PF* → F* + P*, MoSi₂(110) (tetragonal polymorph), Mo/Si-terminated
functional: harmonic transition-state theory on RPBE//rev-vdW-DF2
remark: the saddle is mainly another motion than the bond's breaking
log10 of the forward rate constant in s⁻¹ at 200 °C: 10.5
log10 of the forward rate constant in s⁻¹ at 300 °C: 10.8
log10 of the forward rate constant in s⁻¹ at 400 °C: 11.0
lg(k_rev/s⁻¹) at 300 °C, site-normalised, unit coverages: -0.3

C (carbon) [Fd3̄m, no. 227], As_C-Mg_C, charge 0, spin 1/2, about C3v symmetry, nucleus: C with 3 C at 1.52 to 1.53 Å and 1 As at 1.83 Å, 1.83 Å from the atom with the most spin, mean of 3 alike
functional: r2SCAN on HSE06 geometries
integrated spin magnetization in the atom's Voronoi volume: 0.022 electrons

monoclinic gallia, N_O-V_O, 3-fold Ga-coordinated O site (mean distance 1.91 Å) and 4-fold Ga-coordinated O site (mean distance 2.01 Å), total magnetic moment 0 μB for q = +1 and 1 μB for q = 0, metastable configuration for q = +1
functional: r2SCAN
remark: one charge is never the lowest (negative U); one vibration describes it poorly; the host also self-traps holes; such barriers missed their lab check, and real ones can be far lower
classical thermal barrier for hole capture from the 1D configuration-coordinate model, starting charge state 0: 0.23 eV

amorphous Ga-Zn-O with Ga:Zn = 2:1, Zn atom (bonded to 4 O; 3.79 Å from the defect) at interstitial H (charge -1; as H on metal; nearest metals Zn at 1.7 Å, Ga at 1.7 Å, Ga at 3.2 Å, Ga at 3.3 Å and Ga at 3.4 Å)
functional: LAK on r2SCAN geometries
remark: such values missed their lab check; a learned potential made the glass; usually not the lowest form at this charge; includes a lasting rearrangement of the glass
zinc-67 quadrupolar coupling C_Q: -17.3 MHz

hydroxyl-terminated α-Al₂O₃(0001) at a bridging OH coverage of 15.3 nm⁻², surface O atom (bonded to H and 2 Al, and to W of the adsorbate; donating 2 H bonds to O; level with the adsorbate-free surface's top heavy atom) beside the adsorbed product of the step O-H* + O-WF5* → (O)2WF4* + HF (earlier: WF6 binds at O-H and loses F as HF), θ = 0.73 nm⁻²
functional: r2SCAN+rVV10
remark: the product may have lower forms
length of the O–H bond: 0.98 angstrom
minimum O–Al bond length: 1.87 angstrom
length of the longest oxygen–aluminum bond: 2.01 angstrom
surface–adsorbate O–W bond length: 2.26 angstrom
r(H···O) of the shortest donated H-bond: 2.02 angstrom

Zr [P63/mmc], Be migration by the vacancy mechanism, on Zr's site, paired with a vacancy of Zr
functional: r2SCAN
remark: this method missed its lab check on differences between solutes
activation energy of diffusion with equilibrium vacancies: 3.28 eV
E_a for diffusion at constant c_v: 0.99 eV

reactant complex of the gas-phase abstraction Ru(cod)(CO)3 + H → Ru(cyclo[CH2CH2CHCHCH2CHCHCH])(CO)3 + H2, doublet; cod: 1,5-cyclooctadiene
functional: ωB97X-D3(BJ)
entropy relative to the separated reactants at 298 K and 1 bar: -76.1 J/(mol K)
Ru–H bond length (additional bond between the reactants): 1.64 angstrom
Ru-H Mayer bond order (extra bond between the reactants): 0.82
net Hirshfeld charge on the first reactant moiety: 0.11 e
sum of atomic spin populations over the first reactant: 1.00

TiN/o-ZrO₂/TiN stack in short circuit ((001)-oriented Pca2_1 film, Ti-terminated (111) electrodes), 8 cation planes thick, rock-salt TiN strained to fit the film, abrupt single-domain model, polarization counted from cubic fluorite, with 1/2 O removed and 1/2 F added for each outermost cation at its top interface
functional: PBEsol on r2SCAN+rVV10 geometries
remark: not checked against measurements; a band edge is near the Fermi level in r2SCAN+rVV10, so carriers may spill into the film; electrons in the film probably pin an interface's barrier; such voltages were far off in lab checks, mostly with the wrong sign
built-in bias from the top-minus-bottom electron barrier difference at zero electric displacement: 0.13 V

Si₂CN₄ (silicon carbodiimide nitride) [Aea2, no. 41], vanadium substituting for Si
functional: DD-RSH-CAM
remark: this method missed its lab check
highest stable charge state: 1 e

rutile titania, Rh_Ti, m = 2 μB (q = +1) and 1 μB (q = 0), metastable geometry for q = +1 and 0
functional: r2SCAN
remark: depends on the cell's size; the host also self-traps holes; such barriers missed their lab check, and real ones can be far lower
classical thermal barrier for hole capture from the 1D configuration-coordinate model, starting charge state 0: 0.01 eV
Marcus activation energy for hole capture by the defect in charge state 0: 0.01 eV

hydroxylated monoclinic HfO2(-111), with 2.3 terminal OH and 2.3 bridging OH per nm², gain peak (mostly the O-H stretch of hydrogen-bonded OH bonded to two Hf; the 2nd highest in wavenumber of 3 such) in the infrared difference spectrum (after less before, reacting groups only, field normal to the surface, 20 cm-1 line width) of the step O-H* + TaCl5 → O-TaCl4* + HCl, 1.3 nm² cell
functional: r2SCAN+rVV10
remark: such values missed their lab check in r2SCAN+rVV10; the product may have lower forms
harmonic frequency ω: 3326 cm⁻¹

dissociation of CoF(CO)₃ into Co(CO)₃ and F in the gas phase
functional: CCSD(T)//ωB97X-D3(BJ)
remark: not checked against measurements; some of this molecule's thresholds have a large triples correction; a ground state's spin is unsure; spin-contaminated
BDE at 0 K: 4.28 eV